DFT results

Crystal; Symmetry; Method; Result
Au2NbAl; P4/mmm; r2SCAN; DOS at EF with SOC 0.51 per eV per atom
TlNp(SO4)2; C2/m; r2SCAN; "absolute local spin moment on Np including SOC 3.40 Bohr magnetons; total spin moment M_spin with spin–orbit coupling (SOC) 3.89 μB per formula unit"
MgZn2-type ZrFe2; -; r2SCAN; "orbital-resolved DOS at EF for Zr 4d (eV⁻¹ per Zr atom) 0.55; orbital-resolved DOS at EF for Fe 3d (eV⁻¹ per Fe atom) 0.41"
Y6SnSi2Te3; C2/m; r2SCAN+rVV10; "orbital-resolved DOS at EF for Y 4d (eV⁻¹ per Y atom) 0.17; orbital-resolved DOS at EF for Sn 5s (eV⁻¹ per Sn atom) 0.00; orbital-resolved DOS at EF for Sn 5p (eV⁻¹ per Sn atom) 0.24; orbital-resolved DOS at EF for Si 3p (eV⁻¹ per Si atom) 0.11; orbital-resolved DOS at EF for Te 5s (eV⁻¹ per Te atom) 0.001; orbital-resolved DOS at EF for Te 5p (eV⁻¹ per Te atom) 0.054"
AlGe; Cm; r2SCAN; "imaginary part of the interband dielectric function at 0.5 eV 30; imaginary part of the interband dielectric function at 0.75 eV 26; imaginary part of the interband dielectric function at 1 eV 19; imaginary part of the interband dielectric function at 1.25 eV 17; imaginary part of the interband dielectric function at 1.5 eV 13; imaginary part of the interband dielectric function at 2 eV 20"
FeRu; P4/mmm; r2SCAN; "mean Fe Bader volume 10.1 Å³; mean Ru Bader volume 16.0 Å³"
CaZnSn; P63mc; r2SCAN; bulk modulus 52 GPa
Ag5Sn; C2; r2SCAN; "lightness (L*) 89; redness (a*) 1; b* coordinate in CIELAB colour space 1; C* (CIELAB color) 2"
Cs2LiRuI6; P-3m1; r2SCAN+rVV10 shifted to the HSE06 gap; "calculated absorption onset relative to the band gap 0.12 eV; direct absorption onset at α = 10 μm⁻¹ 2.73 eV; linear absorption coefficient (direct transitions, 589 nm) 0.073 per μm; theoretical maximum power conversion efficiency of a 0.5 μm thick solar cell from direct absorption 20.5 %"
BaMg2V2O8; R-3; r2SCAN; energy separation between the two highest valence bands 0.00 eV
Li2CrPaSe4; P2/m; r2SCAN; magnetic moment 0.6 Bohr magnetons per atom
LiBe4P3; R-3m; r2SCAN; "occupation n_3p per P atom 3.8; occupied P 3p band center relative to the valence band maximum -3.34 eV"